formula & space group & case & functional & minimum N–Ge interatomic distance in charge state 0 [Å] & N dopant offset from the lattice site at q = 0 [Å] & minimum N–Ge interatomic distance in charge state -1 [Å] & N dopant offset from the lattice site at q = -1 [Å] \\
\hline
ordered GeSe0.75S0.25 & P-1 & N replacing S (N_S), alloy with an ordered atomic arrangement & DD-RSH-CAM & 1.87 & 0.43 & 1.92 & 0.39 \\